[r²SCAN] NbRu2RhAl2 (P4mm), (110) surface, 6.5 Å film: γ_surf = 2.24 J/m2